Computed values

Q: What does rev-vdW-DF2 give for the reaction HCOOH* → COOH* + H* on Ru(10-15) precovered with 1.8 PhEt per nm² (1.69 nm² cell, PhEt: ethylbenzene) (remark: not checked against measurements; an adsorbed state may be short-lived)?
A: The reaction energy with each species adsorbed separately is -0.64 eV.

Q: What does HSE give for a nearest-neighbor As_N–P_N pair in gallium(III) nitride (in its lowest form at each charge) (remark: not checked against measurements)?
A: The E(+2/+1) - E_VBM is 1.00 eV, the linear pressure coefficient of ε(+2/+1) − E_VBM is 6 meV/GPa and the pressure coefficient of the (+2/+1) transition level relative to the conduction band, as depth below the CBM is 32 meV/GPa.

Q: What does rev-vdW-DF2 give for CHC adsorbed on the mixed aluminum/iridium-terminated (110) face of IrAl already carrying 15.6 aluminum adatoms per square nanometer (1.02 nm² cell)?
A: The adsorption-induced work function shift Δφ is -0.14 eV and the highest harmonic wavenumber of the adsorbate is 2951 1/cm.

Q: What does r²SCAN give for the metal atom (of those within 4 Å) whose 1s level changes most at an O vacancy (charge +2) in a-InGaZnO₄ (cooling rate 3 K/ps) (remark: such values missed their lab check, which had only other elements; a learned potential made the glass; some sites include a lasting rearrangement of the glass)?
A: The average absolute ¹¹⁵In quadrupole coupling constant C_Q over 15 sites occupied by In is 267 MHz, the lowest absolute value of C_Q(¹¹⁵In) across 15 sites occupied by indium is 94 MHz, the largest absolute ¹¹⁵In quadrupole coupling constant C_Q among 15 sites where the atom is In is 473 MHz, the standard deviation (1σ) of the magnitude of the ¹¹⁵In quadrupolar coupling constant C_Q over 15 In sites is 113 MHz, the average absolute ¹¹⁵In quadrupole coupling constant C_Q for the 5 sites where In is bonded to 4 O is 283 MHz and the average absolute ¹¹⁵In quadrupole coupling constant C_Q for the 7 sites where In is bonded to 5 O is 272 MHz.